First-principles data

[rev-vdW-DF2] reaction Al(CH3)2Cl* → Al(CH3)Cl* + CH3* on Al/Sc-terminated Al3Sc(111) precovered with 3.0 (Cp) per nm², simulation cell of 2.03 nm² in the surface plane (remark: this method missed its lab check on clean surfaces' barriers; the surface itself rearranges; may include a further rebuilding of the surface): activation barrier relative to the adsorbed reactant = 0.86 eV
[RPBE//rev-vdW-DF2] decomposition of surface-bound H2O2 to surface-bound OOH and H on Rh(111) with 9.9 coadsorbed CO per nm², simulation cell of 1.01 nm² in the surface plane (remark: an adsorbed state may be short-lived): activation barrier for the back reaction starting from separately adsorbed products = 0.71 eV
[HSE06] wurtzite AlN (P63mc), O on N's site next to interstitial H, net spin 1 μB at charge +1 and 0 μB at charge 0 (remark: one charge is never the lowest (negative U)): (+/0) donor level above the valence band = 1.48 eV, (+/0) donor level below the conduction band = 4.11 eV
[r²SCAN] bixbyite In2O3, P(O), charge state +3, P relaxed off-center, resembling an interstitial–vacancy pair: d(P–O) for the 2 closest O neighboring P or its starting site = 1.63 Å, P–O stretching force constant for the 2 nearest O atoms among the neighbors of P and of its initial site = 20.3 eV/Å², interatomic distance between P and the closest of the indium atoms neighboring it or its unrelaxed position = 2.46 Å, longitudinal spring constant between phosphorus and its nearest indium atom among the neighbors of its relaxed and initial positions = 9.4 eV/Å², P–In distance for the 2nd nearest In atom among the neighbors of P and of its initial site = 2.78 Å, P–In bond-stretching force constant k (2nd closest In among the neighbours of P and of its original site) = 3.6 eV/Å²
[HSE06] N_O with added H near the a-HfO2/a-InGaZn4O7 interface, d_int = 6.7 Å (in a-InGaZn4O7, from interface #1) (remark: one site in one model; shallow levels aren't counted; the passivant doesn't stay bonded at the defect; includes a wider rearrangement of the stack; a more oxidized form may be more stable; its depth differs with its charge): stable charge state at the VBM of amorphous InGaZn4O7 = 6 e
[r2SCAN + T-matrix and Boltzmann transport] zinc-blende ZnSe (F-43m), H on Se's site, charge +1, H relaxed off the site, no free-carrier scattering, 1e20 defects/cm³ (remark: this method missed its lab check on dopants that give free carriers; the defect's scattering is probably a little low): average inverse relaxation time for phonon-defect scattering at 0.5 THz (force-constant change ΔK only) = 0.29 ns⁻¹, average inverse relaxation time for phonon-defect scattering at 1 THz (force-constant change ΔK only) = 11 ns⁻¹, average inverse relaxation time for phonon-defect scattering at 1.5 THz (force-constant change ΔK only) = 100 ns⁻¹, average inverse relaxation time for phonon-defect scattering at 2 THz (force-constant change ΔK only) = 67 ns⁻¹, average inverse relaxation time for phonon-defect scattering at 3 THz (force-constant change ΔK only) = 63 ns⁻¹
[r²SCAN] F-43m InP containing 3.1×10²⁰ cm⁻³ of As_P defects (1.56% of P sites), periodically repeated neutral impurity, at the pure host's r2SCAN+rVV10 lattice constants, SOC not included (remark: not checked against measurements): M_rms·V_cell for dopant scattering of electrons (q = 0.93 Å⁻¹, states 0.88 eV from Ec) = 11 eV Å³
[r2SCAN+rVV10] amorphous SiO2 with 1.4 free OH per nm², etch step (*O)2SiF2 + HF(g) + H2O(g) → (*O)SiF3 + *OH + H2O(g) (HF breaking the Si-O back bond, with H2O as the proton's relay; once the site has reacted with 1 HF), at the Si that starts bonded to F at 1.58, F at 1.58, O at 1.59 and O at 1.60 Å, whose 1.60 Å bond breaks, 1.45 nm² cell (remark: one patch of a glass that a learned potential made; one site of one small amorphous model; the surface is metastable, as it has a lower form): zero-point vibrational energy (ZPVE) correction to the coadsorption energy of the two unreacted molecules = 0.17 eV, zero-point correction ΔE_ZPE to the energy of reaction from isolated reactants to isolated products = 0.09 eV
[r2SCAN ΔSCF on r2SCAN+rVV10 geometries] clean W(110), C atom (bonded to 2 H, C and Ga, and to W of the surface; one of 3 alike) of intact adsorbed GaEt3, adsorbed at a surface density of 0.88 × 10¹⁴ per cm² (remark: not checked against measurements; at best metastable, as a reacted form is lower): core-level C 1s binding-energy shift (relative to C bonded to 2 H, C and Ga in gaseous GaEt3, after adding the adsorbate-free surface's work function) = -0.94 eV, initial-state part of the C 1s shift (relative to C bonded to 2 H, C and Ga in gaseous GaEt3, after adding the adsorbate-free surface's work function) = 1.82 eV, final-state (screening) part of the C 1s shift (relative to C bonded to 2 H, C and Ga in gaseous GaEt3, after adding the adsorbate-free surface's work function) = -2.76 eV
[r2SCAN+rVV10] (100)-oriented β-ZrF4 surface, ligand transfer F* + Al(CH3)3 → CH3* + AlF(CH3)2, which hands CH3 to a top Zr atom (originally bonded to 6 F), lateral cell area of 1.54 nm² (remark: not checked against measurements): energy of the most strongly bound state found relative to the separated reactants = -1.87 eV, ΔE from the most strongly bound state found to the isolated products = 2.11 eV
[r2SCAN with semicore states] amorphous In-Ga-Zn-O (In:Ga:Zn = 1:3:2), O atom (bonded to 1 In, 2 Ga and 1 Zn at 1.83 to 2.33 Å), defect-free quenched configuration #8 (remark: such values missed their lab check; a learned potential made the glass): NQCC C_Q for ¹⁷O = 2.12 MHz
[r2SCAN+rVV10] a 3-atom Pd cluster on bare C54-TiSi2(001), lowest form found, including any reaction with the surface (remark: this method missed its lab check; may include a change of the surface itself; it reacts with the surface, and a lower structure may well be missing; the thin slab distorts; the surface is metastable, as it has a lower form): average adatom–adatom binding energy per atom of the cluster, isolated-adatom reference (positive = attractive) = -0.29 eV, cohesive energy per atom of the adsorbed cluster, including its bonding to the surface, vs. free atoms (positive = bound) = 5.29 eV